First-principles data

Compound  Symmetry  System  Functional  Remark  Result
monoclinic hafnium oxide  P21/c, #14  complex formed by a nitrogen-for-oxygen substitution and a zirconium-for-hafnium substitution, charge 0, spin 1/2, on the O site with 3 Hf at a mean 2.08 Å, about C1 symmetry, nucleus: O with 1 Zr at 2.04 Å and 2 Hf at 2.05 to 2.15 Å, 2.79 Å from the atom with the most spin  PBEsol on HSE06 geometries  this charge is never the stable one  isotropic ¹⁷O hyperfine coupling a -9.85 MHz; axial ¹⁷O hyperfine coupling b (A∥ = a + 2b) -7.16 MHz; net spin on the atom (in its Voronoi cell) 0.045 electrons
low-cristobalite SiO2 (101) facet terminated by single silanols at 4.9/nm²  -  N atom (in a molecule with no bond to the surface; bonded to 2 H and N; accepting an H bond from O, donating an H bond to O) of intact adsorbed Me2NNH2, coverage 0.61 per nm²  r²SCAN on r²SCAN+rVV10 geometries  -  Bader charge of N (ground state) -0.79 e; Bader charge of N (with the core hole, counting its charge) -0.91 e; adsorbate's gain of Bader electrons with the core hole (which overstates the charge transfer) 0.12
sixfold-coordinated site on ScF3(100)  -  reaction Sc(CO)2* + 3 F* → Sc vacancy + ScF3(CO)2(g) at a top Sc atom (originally bonded to 6 F), 1.62 nm² cell  HSE06-D3(BJ)//r²SCAN+rVV10  not checked against measurements; a state may be metastable; includes a rearrangement of the surface; the vacancy's form may be peculiar to r2SCAN+rVV10  desorption energy of the etch product 3.54 eV
In0.5Ga0.5As(110) (clean surface)  -  etch step *AsH2 + *AsH → *As + AsH3(g) (AsH3 forming from AsH2 and a neighbouring AsH; once the site has reacted with 3 HCl), 1.46 nm² cell  r²SCAN+rVV10  the alloy is an ordered stand-in; the initial surface may have a lower form; the saddle covers only a later part of the step  zero-point correction to the activation barrier -0.10 eV
hydrogen-terminated germanium (111) with one hydrogen atom on every surface atom  -  band of the antisymmetric C-H stretch of CH3 bonded to N (the higher in wavenumber of 2 such; 3 modes per cell) at the reacting site after the step Ge-H* + Hf(NMe2)4 → Ge-Hf(NMe2)3* + HNMe2, 1.2 nm² cell  PBEsol  the product may have lower forms  harmonic wavenumber (intensity-weighted mean) 3024 cm-1
decomposition of surface-bound MoOCl3 to surface-bound MoCl3 and O on Mo(110) with 10.7 coadsorbed H atoms per nm²  -  1.12 nm² cell  rev-vdW-DF2  this method missed its lab check on clean surfaces' barriers; it may split as it lands  activation barrier from the adsorbed reactant 0.38 eV
bare monoclinic WO3(001)  -  etch step SOCl2(g) → 2 Cl (each on 1 W) + SO (on 1 O) (SOCl2 breaking its S-Cl bond), 1.08 nm² cell  rev-vdW-DF2//r²SCAN+rVV10  not checked against measurements  adsorption energy before reaction (negative if bound) -0.51 eV; reaction energy (from the separated reactants to the product) -0.43 eV
amorphous In-Zn-O with In:Zn = 1:3  -  O atom (bonded to 4 Zn; 3.49 Å from the defect) at interstitial H (charge -1; as a hydroxyl; nearest metals Zn at 2.5 Å, Zn at 2.6 Å, Zn at 2.7 Å, Zn at 2.7 Å and In at 2.9 Å)  HSE06 on r²SCAN geometries  such values missed their lab check; a learned potential made the glass; it may ionize in a larger cell; metals trap two of the electrons, and in HSE06 such forms are almost never as stable as charge +1; includes a lasting rearrangement of the glass  quadrupole coupling C_Q of ¹⁷O 1.85 MHz